First-principles data

- GaVO4 (Pnc2): r²SCAN optical permittivity ε_opt 6.23, ε0 − ε∞ 20.4, refraction index 2.50, Δn 0.286, reflectivity below the band gap 0.183, αel 8.88 Å³ per formula unit
- cubic NiSi64 (P-43m): r²SCAN (remark: has imaginary modes) optical permittivity ε_opt 12.5, refraction index 3.53, Δn 0.000, reflectivity below the band gap 0.312, αel 244 Å³ per formula unit, highest longitudinal-optic (LO) polar mode frequency 515 1/cm
- half-Heusler ScRhTe, electrons: HSE06 with spin–orbit coupling thermopower S with 1e+18 carriers/cm³ at 900 K -532 uV/K, thermopower S with 1e+19 carriers/cm³ at 900 K -508 uV/K, thermopower S with 1e+20 carriers/cm³ at 900 K -314 uV/K, thermopower S with 1e+21 carriers/cm³ at 900 K -140 uV/K
- trigonal Hf2TiC3 (P-3m1): r²SCAN atomic volume 11.7 Å³ per atom
- La2HfO5 (Pnma), at 300 K: r²SCAN a-axis lattice thermal conductivity of a single 100 nm grain 1.1 W/mK, phonon thermal conductivity in the b direction inside one 100 nm grain 2.0 W/mK, c-axis lattice thermal conductivity of a single 100 nm grain 1.2 W/mK
- orthorhombic RbGd2CuS4 (Cmcm), T = 600 K: r²SCAN wavenumber below which modes carry 50% of the heat in a polycrystal with 100 nm grains 51 1/cm, wavenumber below which modes carry 90% of the heat in a polycrystal with 100 nm grains 99 1/cm
- monoclinic Ba2Gd(BO3)2Cl (P21/m): r²SCAN Cl a-axis RMS displacement at 298 K 0.115 Å, rms displacement of Cl along the b axis at 298 K 0.150 Å, root mean square atomic displacement (Cl, ∥ c, 298 K) 0.171 Å
- tetragonal barium ditelluride (I4/mcm), electrons: HSE06 with spin–orbit coupling maximum S²σ/τ at 300 K for abs(S) ≥ 100 μV/K 25 ×10¹⁰ W/(m K² s)
- tetragonal Ag3InGa2Se6 (I-4): r2SCAN+rVV10 F_vib(50 K) 23 meV/atom, F_vib(100 K) 16 meV/atom, F_vib(200 K) -11 meV/atom, F_vib(298 K) -49 meV/atom, F_vib(600 K) -211 meV/atom, F_vib(1000 K) -484 meV/atom
- monoclinic Li4SeO5 (C2/c), holes: HSE06 with spin–orbit coupling thermopower S with 1e+18 carriers/cm³ at 900 K 825 uV/K, thermopower S with 1e+19 carriers/cm³ at 900 K 626 uV/K, thermopower S with 1e+20 carriers/cm³ at 900 K 428 uV/K, thermopower S with 1e+21 carriers/cm³ at 900 K 233 uV/K
- cubic Ca6Sn2NF (Fm-3m): r2SCAN with spin–orbit coupling (remark: The undoped crystal's own electrons and holes change the coefficient by 10 μV/K or more up to 10¹⁸ per cm³ at 600 K and up to 10¹⁹ at 900 K, and the second set's often at heavier doping and lower temperature too. Those values hang on the gap, and on giving electrons and holes the same relaxation time. r2SCAN usually makes a gap too narrow. HSE06 gives these bands a gap of 0.51 eV) undoped electrical conductivity over relaxation time at 300 K 0.0088 ×10¹⁸ per Ω m s, undoped electrical conductivity over relaxation time at 600 K 0.31 ×10¹⁸ per Ω m s, undoped electrical conductivity over relaxation time at 900 K 1.3 ×10¹⁸ per Ω m s
- NiRhAs (P4/nmm), electrons: HSE06 with spin–orbit coupling (PF/τ)_max (300 K) 0.71 ×10¹⁰ W/(m K² s), (PF/τ)_max (600 K) 2.9 ×10¹⁰ W/(m K² s), (PF/τ)_max (900 K) 5.9 ×10¹⁰ W/(m K² s)